{"compound": "vapor-phase HF addition to OsO4 producing OsO3(OH)F", "method": "transition-state theory with Eckart tunneling on r²SCAN-D4//ωB97X-D3(BJ)", "remark": "not checked against measurements; may be far slower at low pressure", "log10 of the rate constant in cm³ molecule⁻¹ s⁻¹ (100 °C, high-pressure limit)": -22.3, "log10 of the rate constant in cm³ molecule⁻¹ s⁻¹ (200 °C, high-pressure limit)": -20.2, "log10 of the rate constant in cm³ molecule⁻¹ s⁻¹ (300 °C, high-pressure limit)": -18.9, "log10 of the rate constant in cm³ molecule⁻¹ s⁻¹ (400 °C, high-pressure limit)": -17.9}
{"compound": "vacancy on the Si site near the SiO2-on-4H-SiC(1-100) interface", "system": "5.5 Å into the 4H-SiC from interface 1, at a site bonded to 4 C", "method": "HSE", "remark": "one site in one model; the defect moves or rebonds away from this site; this method missed its lab check", "transition level above valence band of 4H-SiC (+2/+1) [eV]": 1.26, "transition level below conduction band of 4H-SiC (+2/+1) [eV]": 1.87, "transition level above valence band of amorphous SiO2 (+2/+1) [eV]": 3.42, "transition level below conduction band of amorphous SiO2 (+2/+1) [eV]": 4.05, "transition level above valence band of 4H-SiC (+1/0) [eV]": 2.06, "transition level below conduction band of 4H-SiC (+1/0) [eV]": 1.07}
{"compound": "baddeleyite-type hafnia", "system": "vanadium replacing Hf, charge -1, spin 1, about C1 symmetry, nucleus: V with 7 O at 2.02 to 2.30 Å, part of the defect and with the most spin", "method": "DD-PBE0 on HSE06 geometries", "net spin on the atom (in its Voronoi cell) [electrons]": 1.888}
{"compound": "antiferrodistortive STO", "system": "Ru replacing Ti, charge 0, spin 1, about C1 symmetry, nucleus: O with 1 Ru at 1.94 Å, 1 Ti at 1.99 Å and 2 Sr at 2.68 to 2.69 Å, 1.94 Å from the atom with the most spin", "method": "r²SCAN on HSE06 geometries", "remark": "some of the distortion may be the host's own; in a test radical the isotropic part was over 25% off the all-electron value", "isotropic ¹⁷O hyperfine coupling a [MHz]": -8.61, "axial ¹⁷O hyperfine coupling b (A∥ = a + 2b) [MHz]": 5.70}
{"compound": "molybdenum (Mo)", "space_group": "Im-3m, No. 229", "system": "Si_Mo–F_Mo pair (with F off-center), 108-site supercell, 3.28 Å apart, on lattice sites 3.15 Å apart, sharing 2 host neighbours, F beside 5 Mo", "method": "r²SCAN", "remark": "this method missed its lab check on indium's pairs in Cu and Ag; may include binding to the vacancy beside F", "binding energy (positive if they attract) [eV]": 0.141}
{"compound": "amorphous InGaZnO4 (cooled at 3 K/ps)", "system": "Zn atom (bonded to 4 O; 2.48 Å from the defect) at interstitial H (charge -1; as a hydroxyl; nearest metals Ga at 2.3 Å, Zn at 2.4 Å, Zn at 2.5 Å, Zn at 2.6 Å and In at 2.6 Å)", "method": "r²SCAN", "remark": "such values missed their lab check; a learned potential made the glass; it may ionize in a larger cell; metals trap two of the electrons, and in HSE06 such forms are almost never as stable as charge +1", "quadrupole coupling C_Q of ⁶⁷Zn [MHz]": -26.3, "field-gradient asymmetry η": 0.29}
{"compound": "zirconium diboride (ZrB2)", "space_group": "P6/mmm, No. 191", "system": "AlB2-type structure, in tension along [2-1-10], other stresses relaxed", "method": "RPBE", "remark": "the same calculation in r2SCAN missed its lab check; in r2SCAN an instability sets in before the peak", "ideal tensile strength (first peak of the true stress) [GPa]": 56.1}
{"compound": "reaction N2H4* → 2 NH2* on Ru(10-15) precovered with 1.2 chd per nm²", "system": "1.69 nm² cell, chd: 1,3-cyclohexadiene", "method": "rev-vdW-DF2", "remark": "this method missed its lab check on clean surfaces' barriers; the clean surface's cell may differ in width", "energy of the transition state less that on the clean surface, both relative to the gas [eV]": 0.34}
{"compound": "α-cristobalite SiO2(101) with 4.9 single silanols per nm²", "system": "gain peak (mostly the O-H stretch of weakly hydrogen-bonded OH bonded to Si) in the infrared difference spectrum (after less before, reacting groups only, field normal to the surface, 20 cm-1 line width) of the step O-HfCl3* + MeNH2 → O-HfCl2(NHMe)* + HCl (earlier: HfCl4 binds at O-H and loses Cl as HCl), 1.6 nm² cell", "method": "r²SCAN+rVV10", "remark": "not checked against measurements; the product may have lower forms", "infrared intensity gained (per cell, as that of one line of the same height) [km/mol]": 68}
{"compound": "gallium(III) phosphide (GaP)", "system": "Mn replacing Ga, charge 0, spin 2, about C3v symmetry, nucleus: P with 4 Ga at 2.36 Å, 5.98 Å from the atom with the most spin, mean of 3 alike", "method": "r²SCAN on HSE06 geometries", "remark": "the isotropic part lacks core polarization", "isotropic ³¹P hyperfine coupling a [MHz]": 0.38, "axial ³¹P hyperfine coupling b (A∥ = a + 2b) [MHz]": -2.00}
{"compound": "Ga-Zn-O in the amorphous phase (Ga:Zn at. ratio 1:2)", "system": "12 non-hydroxyl O atoms (those within 4 Å of the defect) at interstitial H (charge +1; as a hydroxyl; nearest metals Zn at 2.4 Å, Ga at 2.4 Å, Zn at 2.5 Å, Zn at 2.7 Å and Ga at 2.9 Å)", "method": "r²SCAN", "remark": "not checked against measurements; a learned potential made the glass; without the cell's charged background, about 0.2 eV higher per unit of positive charge", "mean initial-state O 1s binding-energy shift (relative to the same atoms without the defect) [eV]": 0.07}
{"compound": "clean cubic TaN(100) in a distorted geometry", "system": "Cl atom (bonded to Si, and to Ta of the surface; one of 2 alike) of intact adsorbed SiH2Cl2, coverage 0.65 per nm²", "method": "r²SCAN ΔSCF on r²SCAN+rVV10 geometries", "remark": "not checked against measurements; the thin slab distorts; the surface is metastable, as it has a lower form; the slab is probably too thin, so it may be 0.4 eV off; at best metastable, as a reacted form is lower", "core-level Cl 2p3/2 binding-energy shift (relative to Cl bonded to Si in gaseous SiH2Cl2, after adding the adsorbate-free surface's work function) [eV]": -3.31, "initial-state part of the Cl 2p3/2 shift (relative to Cl bonded to Si in gaseous SiH2Cl2, after adding the adsorbate-free surface's work function) [eV]": -0.74, "final-state (screening) part of the Cl 2p3/2 shift (relative to Cl bonded to Si in gaseous SiH2Cl2, after adding the adsorbate-free surface's work function) [eV]": -2.57}
{"compound": "zinc-blende BP", "space_group": "F-43m", "system": "interstitial Pd", "method": "r²SCAN with HSE06 band edges", "remark": "a lower state may be missing; less sure for a partly filled d or f shell", "transition level above valence band (+1/0) [eV]": 0.38, "transition level below conduction band (+1/0) [eV]": 1.59}
{"compound": "NbSi2", "space_group": "P6222", "system": "Cu migration by the interstitial mechanism", "method": "optB86b-vdW on r²SCAN geometries", "remark": "not checked against measurements", "migration barrier (along [100]) [eV]": 1.46, "migration barrier (in all three dimensions) [eV]": 1.74, "solution energy at the highest saddle (against bulk Cu) [eV]": 3.59}
{"compound": "the reaction Si2H6* → SiH3SiH2* + H* on Co/Si-terminated CoSi(100) precovered with 8.5 Cl per nm²", "system": "1.17 nm² cell", "method": "harmonic transition-state theory on r²SCAN+rVV10//rev-vdW-DF2", "remark": "the same calculation in rev-vdW-DF2 missed its lab check on clean surfaces' barriers; the surface itself rearranges; it may split as it lands; the layer rearranges into a higher form than its reference, and a lower one may exist; the slab's lower magnetic state isn't used", "log10 of the forward rate constant in s⁻¹ (200 °C)": 1.3, "log10 of the forward rate constant in s⁻¹ (300 °C)": 3.0, "log10 of the forward rate constant in s⁻¹ (400 °C)": 4.1}
{"compound": "interstitially incorporated Pd in amorphous Pd80Si20", "system": "relaxed from the largest voids, mean over sites", "method": "r²SCAN", "remark": "not checked against measurements; a learned potential made the glass", "solution energy (against bulk Pd) [eV]": 0.45}